First-principles data

r2SCAN run on LaCa₃B₂₄ [#65] finished: R at λ = 450 nm = 31 %, R at λ = 550 nm = 27 %, R at λ = 633 nm = 22 %, R at λ = 650 nm = 21 %
r2SCAN+rVV10 run on Sn₃HgSbP [#11] finished: R at λ = 450 nm = 66 %, R at λ = 550 nm = 66 %, R at λ = 633 nm = 65 %, R at λ = 650 nm = 65 %
r2SCAN run on Sn₂AlPd₆ [#189] finished: R at λ = 450 nm = 54 %, R at λ = 550 nm = 58 %, R at λ = 633 nm = 51 %, R at λ = 650 nm = 49 %
r2SCAN run on ZnCo₂MnN [#123] finished: R at λ = 450 nm = 39 %, R at λ = 550 nm = 44 %, R at λ = 633 nm = 50 %, R at λ = 650 nm = 52 %
r2SCAN run on Cu₄NbTi [#71] finished: R at λ = 450 nm = 57 %, R at λ = 550 nm = 69 %, R at λ = 633 nm = 65 %, R at λ = 650 nm = 65 %
r2SCAN run on Y2Ag3AuAl4 [P-4m2] finished: R at λ = 450 nm = 45 %, R at λ = 550 nm = 41 %, R at λ = 633 nm = 57 %, R at λ = 650 nm = 62 %
r2SCAN run on Al₂RuTa₃C [#227] finished: R at λ = 450 nm = 52 %, R at λ = 550 nm = 54 %, R at λ = 633 nm = 53 %, R at λ = 650 nm = 54 %
r2SCAN run on TiLaB₄ [#191] finished: R at λ = 450 nm = 51 %, R at λ = 550 nm = 53 %, R at λ = 633 nm = 52 %, R at λ = 650 nm = 53 %